DFT results

RPBE//rev-vdW-DF2 run on formation of CH3NC* and H* from CH3NCH* on the Mo/N-terminated β-Mo2N(001) slab finished: activation barrier from the adsorbed reactant = 0.49 eV
optB88-vdW//r2SCAN+rVV10 run on a-Al2O3 with an OH site density of 7.2 sites/nm², MoOF4 adsorbed on a full inhibitor layer of aniline (bound by aniline + OH* → C6H6N* + H2O; 4.5 per nm²), 1.11 nm² periodic slab model (remark: not checked against measurements; one patch of a glass that a learned potential made; the slab has a lower form) finished: molecular adsorption energy (negative if bound) = -0.54 eV
HSE06 on r2SCAN geometries run on non-crystalline In–Ga–Zn oxide with [In]:[Ga]:[Zn] = 1:1:2, O atom (bonded to 2 In and 2 Zn; 3.86 Å from the defect) at interstitial H (charge -1; as H on metal; nearest metals Zn at 1.7 Å, In at 1.9 Å, Zn at 3.2 Å, Ga at 3.3 Å and Ga at 3.3 Å) (remark: such values missed their lab check; a learned potential made the glass; usually not the lowest form at this charge) finished: quadrupole coupling C_Q of ¹⁷O = 3.26 MHz
DFT-r2SCAN run on InGaZnO4 (amorphous), O atom (neighbours Ga at 1.90 Å (which has 4 O), Ga at 1.91 Å (4 O), Zn at 2.06 Å (4 O); 2.42 Å from the defect) at interstitial H (charge 0; as H on metal; nearest metals Zn at 1.6 Å, In at 2.0 Å, Zn at 2.5 Å, Zn at 2.7 Å and Ga at 3.0 Å) (remark: a learned potential made the glass; the structure isn't a minimum in HSE06; this form is never the stable one in HSE06) finished: isotropic ¹⁷O hyperfine coupling = -31.9 MHz, principal ¹⁷O hyperfine value (smallest in size) = -10.8 MHz, principal ¹⁷O hyperfine value (middle in size) = -10.9 MHz, principal ¹⁷O hyperfine value (largest in size) = -73.9 MHz
r2SCAN+rVV10 run on freestanding (001)-oriented tetragonal Hf0.5Zr0.5O2 (P42/nmc) thin film with a thickness of 6 cation layers, indices in the a, b, c = 3.6, 3.6, 5.2 Å setting, Hf/Zr alternating plane by plane, after adsorption of 3 H2O per side per 26 Å² cell (remark: not checked against measurements; the film left that phase as it relaxed, and what it became depends on the search) finished: spacing between cation layers 1 and 2 (counted from the surface, mean of both faces) = 2.628 Å, spacing between cation layers 2 and 3 (counted from the surface, mean of both faces) = 2.621 Å, spacing between cation layers 3 and 4 (counted from the surface, mean of both faces) = 2.606 Å
DFT-r2SCAN run on an extra Ta atom in amorphous Ru37Ta37N26, relaxed from the largest voids, mean over sites (remark: a learned potential made the glass) finished: Bader charge of Ta (at the easiest hop's saddle) = 1.46 e, Bader volume of Ta (at the easiest hop's saddle) = 13.5 Å³, magnetic moment of Ta (at the easiest hop's saddle) = 0.0 μB, distance from Ta to its nearest atom (at the easiest hop's saddle) = 2.05 Å
DFT-r2SCAN run on amorphous indium zinc oxide with an atomic In:Zn ratio of 1:3, Zn atom (bonded to 4 O; 3.71 Å from the defect) at an O vacancy holding one H (charge +1; as H on metal; the missing O was bonded to 4 Zn; nearest metals Zn at 1.7 Å, Zn at 2.0 Å, Zn at 2.4 Å, Zn at 2.6 Å and Zn at 3.4 Å) (remark: not checked against measurements; a learned potential made the glass; includes a lasting rearrangement of the glass; without the cell's charged background, about 0.2 eV higher per unit of positive charge; with the core hole its sign may differ) finished: initial-state Zn 1s binding-energy shift (relative to its element's mean in the defect-free film) = 0.28 eV, initial-state Zn 1s binding-energy shift (relative to the same atom without the defect) = -0.03 eV
r2SCAN+rVV10 run on H-capped silicon (100)-(2×1) surface, one H on each atom of the dimers, reaction Si-H* + RuCpEt(CO)2 → Si-RuEt(CO)2* + CpH (RuCpEt(CO)2 = dicarbonyl(cyclopentadienyl)(ethyl)ruthenium), 1.18 nm² periodic slab model (remark: not checked against measurements) finished: reaction energy (from the separated reactants to the adsorbed products) = 0.60 eV, reaction energy (from the separated reactants to the separated products) = 1.28 eV, desorption energy of the gaseous product = 0.67 eV
DFT-r2SCAN run on amorphous indium zinc oxide with an atomic In:Zn ratio of 2:1, Zn atom (bonded to 4 O; 3.32 Å from the defect) at interstitial H (charge -1; as H on metal; nearest metals Zn at 1.6 Å, Zn at 1.7 Å, In at 3.0 Å, Zn at 3.3 Å and In at 3.4 Å) (remark: not checked against measurements; a learned potential made the glass; usually not the lowest form at this charge; without the cell's charged background, about 0.2 eV higher per unit of positive charge; with the core hole its sign may differ) finished: initial-state Zn 1s binding-energy shift (relative to its element's mean in the defect-free film) = 0.14 eV, initial-state Zn 1s binding-energy shift (relative to the same atom without the defect) = 0.03 eV
DFT-r2SCAN run on cubic GaAs (F-43m), under (001)[110] shear, all other stress components relaxed (remark: not checked against measurements) finished: engineering shear strain at the peak stress = 28 %
optB88-vdW//rev-vdW-DF2 run on elementary step AlCl3* + * → AlCl2* + Cl* on Cu(111) (remark: the same calculation in rev-vdW-DF2 missed its lab check) finished: activation barrier from the adsorbed reactant = 0.24 eV, energy of the transition state relative to the gas-phase reactant = -1.10 eV
optB88-vdW//rev-vdW-DF2 run on HCN* on Si-terminated IrSi(011) (setting with b < a < c) (remark: the same calculation in rev-vdW-DF2 missed its lab check) finished: adsorption energy (negative if bound) = -1.15 eV, formation energy (against CH4(g), NH3(g) and H2(g)) = 1.94 eV
DFT (LDA) run on wurtzite Al0.75Sc0.25N doped with 8.33% Ga on the cation sites, (0001) film, 0% epitaxial strain, one Al32Sc12Ga4N48 SQS supercell (remark: the same calculation in r2SCAN+rVV10 missed its lab check) finished: optical permittivity perpendicular to c = 5.24, optical permittivity along c = 5.49
ωB97M-V//ωB97X-D3(BJ) run on gaseous Ta(NEtMe), name: (ethylmethylamido)tantalum (remark: not a one-electron transition, so may not be a spectrum's first strong band) finished: Ta 6s share of the orbital emptied by vertical ionization = 81 %, Ta 5d share of the orbital emptied by vertical ionization = 15 %, root-mean-square radius of the orbital emptied by vertical ionization = 1.9 Å
DFT-r2SCAN run on amorphous In-Ga-Zn oxide (In:Ga:Zn = 5:1:6), Zn atom (neighbours O at 1.95, 1.96 and 1.97 Å; H at 1.75 and 1.85 Å; nearest metal Zn at 3.01 Å; 1.75 Å from the defect) at an O vacancy holding two H (charge +1; as two H on metals; the missing O was bonded to 4 Zn; nearest metals Zn at 1.8 Å, Zn at 1.9 Å, Zn at 1.9 Å, Zn at 2.1 Å and Ga at 3.5 Å) (remark: a learned potential made the glass; the structure isn't a minimum in HSE06; the isotropic part lacks core polarization; this form is never the stable one in HSE06) finished: isotropic ⁶⁷Zn hyperfine coupling = -47.8 MHz, principal ⁶⁷Zn hyperfine value (smallest in size) = -32.3 MHz, principal ⁶⁷Zn hyperfine value (middle in size) = -53.9 MHz, principal ⁶⁷Zn hyperfine value (largest in size) = -57.3 MHz
r2SCAN+rVV10 run on 8-formula-unit SrTiO3 perovskite supercell with 1 Sc substituted for Ti and 1 F for O, lowest-energy configuration found, relaxed to zero stress, space group Cm (remark: not checked against measurements) finished: share of O in the valence band edge = 0.97, share of Ti in the conduction band edge = 0.93
r2SCAN+rVV10 run on Sc-doped, O-deficient tetragonal HfO2 (P42/nmc) with Sc on 6.25% of cation sites and compensating vacancies on 1.56% of O sites, zero stress, one Hf30Sc2O63 special quasirandom structure (SQS) (remark: not checked against measurements) finished: shortest edge of the pseudocubic cell = 5.047 Å, middle edge of the pseudocubic cell = 5.047 Å, longest edge of the pseudocubic cell = 5.151 Å
optB86b-vdW on r2SCAN geometries run on tetragonal Al2Cu (I4/mcm), iron diffusion by exchange with a vacancy, Al sublattice, paired with V_Al, rich limits at the elemental references or the onset of spontaneous vacancy formation, other compounds not considered (remark: the same calculation in r2SCAN missed its lab check; an upper bound; a lower path may be missing; diffusion in real samples may be far faster) finished: activation energy of diffusion with equilibrium vacancies (Cu-rich) = 1.83 eV, activation energy of diffusion with equilibrium vacancies (Al-rich) = 2.07 eV
r2SCAN+rVV10 on r2SCAN geometries run on additional K atom in BPSG containing three B and two P atoms for every 14 Si atoms, midgap Fermi level (remark: not checked against measurements; the glass is a bond-switching model) finished: most stable charge state = 1 e
scalar-relativistic LDA run on As–La pair (neutral atoms, isolated), energy: CM frame, scattering: classical, potential: repulsive part, state: lowest found (remark: not checked against measurements) finished: momentum-transfer cross section (at 100 eV) = 5.13 Å², momentum-transfer cross section (at 300 eV) = 3.18 Å², momentum-transfer cross section (at 1000 eV) = 1.74 Å², momentum-transfer cross section (at 3000 eV) = 0.918 Å²
ωB97M-V/SMD//B3LYP-D4 run on the transition state in the aqueous oxidation of the Si-Si bond of SiH(SiH3)2-SiH3 (a cluster model of silicon) by H2SO5, 3 further explicit waters, etchant at 1 mol/L, its parts already together, one-step oxidation; at this point: 2 Si-O bonds form, Si-Si breaks, O-O breaks and 2 H transfers (remark: probably too high, as this functional overestimates saddles with a long O-O bond) finished: Si-Si Wiberg bond order (bond to the leaving group) = 0.74, intrinsic atomic orbital charge on the central Si = 0.03 e, intrinsic atomic orbital charge on the leaving Si = 0.57 e, Si-O Wiberg bond order (forming bond) = 0.15
LDA on r2SCAN geometries run on PtSi (Pnma), slip by [010] on (001), between atomic planes 0.98 Å apart, axes b < a < c (remark: not checked against measurements) finished: unstable stacking fault energy (relaxed only along the normal) = 1636 mJ/m²
r2SCAN + T-matrix and Boltzmann transport run on wurtzite ZnO (P63mc), Ge on Zn's site, charge +2, no free-carrier scattering, 1e20 defects/cm³, averaged over directions (remark: this method missed its lab check on dopants that give free carriers; the defect's scattering is probably a little low) finished: reduction of the lattice thermal conductivity at 300 K = 23 %, added thermal resistivity at 300 K = 6.1 m K/kW
transition-state theory on CCSD(T)//PBE0-D3(BJ) run on gas-phase reaction MoO2Cl2 + H2 → MoO2HCl + HCl (remark: not checked against measurements) finished: log10 of the rate per molecule in s⁻¹ under 100 Pa of the co-reactant (200 °C) = -11.9, log10 of the rate per molecule in s⁻¹ under 100 Pa of the co-reactant (300 °C) = -9.1, log10 of the rate per molecule in s⁻¹ under 100 Pa of the co-reactant (400 °C) = -7.1